Simulation summary

Compound	System	Functional	Remark	Result
decomposition of surface-bound Si2H6 to surface-bound SiH3SiH2 and H on Si-terminated IrSi(011) (b < a < c) bearing an Si precoverage of 7.6 per nm²	supercell area of 1.57 nm²	rev-vdW-DF2	not checked against measurements	reaction energy with each species adsorbed separately -1.02 eV
α-cristobalite SiO2(101) slab bearing 4.9 single silanols (≡Si-OH) per square nanometer of surface	band of the bend of OH bonded to Si (mixed with the Si-O stretch of OH bonded to Si; motion of the slab's own bonds; 2 modes per cell) at the reacting site before the step O-H* + SiPh(OMe)3 → O-SiPh(OMe)2* + MeOH, 1.6 nm² surface cell	rev-vdW-DF2	such values missed their lab check in r2SCAN+rVV10	intensity-weighted mean harmonic frequency 977 1/cm
chlorine-passivated Ge(100)-2×1 surface with a single Cl on every dimer atom	Hf atom (in C8H24HfN4; bonded to 4 N, and to Cl of the surface) of reacted Hf(NMe2)4 (turned into C8H24ClHfN4 (with Cl from the slab, on Ge)), adsorption density 0.78 nm⁻²	PBEsol ΔSCF on r2SCAN+rVV10 geometries	its lab check passed, but had no case like this; its calibration, in a metal, may not carry over; other products may be lower; less sure for a transition metal in a compound	Hf 4f7/2 binding energy (referenced to the vacuum level of the adsorbate-free surface, calibrated to one measured line) 20.34 eV
amorphous oxide with a metal composition of In:Ga:Zn = 1:3:2	nearest metal to an H on metal at an O vacancy holding one H (charge -1; with two electrons trapped on metals)	HSE06 on r2SCAN geometries	such values missed their lab check; a learned potential made the glass; some sites may ionize in a larger cell; some sites aren't minima in HSE06; some sites include a lasting rearrangement of the glass; most sites are probably less stable than at charge +1	mean abs(C_Q) of ⁶⁷Zn for 9 sites with Zn as that atom 26.6 MHz; lowest absolute value of C_Q(⁶⁷Zn) across 9 Zn-occupied sites 11.5 MHz; 9-site maximum of the magnitude of C_Q = eQV_zz/h for Zn-67 where the atom in question is Zn 40.5 MHz; spread (1 s.d.) in the absolute value of the nuclear quadrupole coupling constant C_Q of ⁶⁷Zn among 9 sites where the atom is zinc 8.1 MHz
amorphous oxide with a metal composition of In:Ga:Zn = 2:3:1	O atom (bonded to 2 In, 1 Ga and 1 Zn; 3.45 Å from the defect) at an O vacancy (charge 0; the missing O was bonded to 2 In, 1 Ga and 1 Zn; nearest metals Zn at 1.4 Å, In at 1.8 Å, In at 2.3 Å, Ga at 2.7 Å and Ga at 3.8 Å)	HSE06 on r2SCAN geometries	such values missed their lab check; a learned potential made the glass	oxygen-17 quadrupolar coupling C_Q 3.35 MHz
clean TiN(100)	gain peak (mostly the antisymmetric deformation of CH3 bonded to Si; the higher in wavenumber of 2 such) in the infrared difference spectrum (after less before, reacting groups only, field normal to the surface, 20 cm-1 line width) of the step SiMe3Cl → SiMe3* + Cl*, 1.2 nm² surface cell	r2SCAN+rVV10	not checked against measurements; the product may have lower forms	IR intensity gained per cell (single-line equivalent at equal height) 1.1 km/mol
Mn-substituted β-Ga2O3 (C2/m, Mn on Ga sites, Mn/(Mn+Ga) = 4.17 at.%, 1.6×10²¹ cm⁻³)	periodically repeated neutral dopants, site with 6 O neighbors and point symmetry m, r2SCAN lattice constants of the pristine host, no SOC	r²SCAN	not checked against measurements; another form is close in energy, and other methods may prefer it	calculated mean energy of the lowest majority-channel Mn d in-gap level relative to the valence band top 1.81 eV; calculated bottom of the lowest majority-spin Mn d level in the gap (above the valence band edge) 1.74 eV; calculated upper edge of the lowest majority-spin Mn d impurity band in the gap above the valence band edge 1.88 eV; filling of the lowest majority-spin Mn d level in the gap 100 %; share on Mn of the lowest majority-spin Mn d level in the gap 60 %
monoclinic hafnium dioxide	Mg(Hf)–Li(i) complex, charge 0, spin 1/2, about C1 symmetry, nucleus: Hf with 7 O at 2.08 to 2.25 Å, 2.25 Å from the atom with the most spin	r2SCAN on HSE06 geometries	this charge is never the stable one; the isotropic part lacks core polarization	¹⁷⁷Hf isotropic hyperfine parameter a_iso -13.8 MHz; axial part (A∥ − A_iso)/2 of the ¹⁷⁷Hf hyperfine tensor -0.64 MHz